Simulation summary

## Li2MgSnTe4 in P2/m
r2SCAN+rVV10 results
heat of formation: -0.71 eV atom⁻¹

## MgGeTe2 in R-3m
HSE06+D3 results
heat of formation: -0.51 eV atom⁻¹

## La3TiBi5 in P63/mcm
r2SCAN+rVV10 results
heat of formation: -0.97 eV atom⁻¹

## ScTcSi in P-62m
r2SCAN results
heat of formation: -0.77 eV atom⁻¹